DFT results

Q: What does HSE06-D3(BJ)//r2SCAN+rVV10 give for the reaction CH3* → CH3(g) (desorption of a radical) at a surface Si atom on otherwise H-terminated 4H-SiC(0001) (H adsorbed on a neighbouring Si atom, 0.98 nm² slab cell) (remark: not checked against measurements)?
A: The calculated desorption energy is 4.01 eV.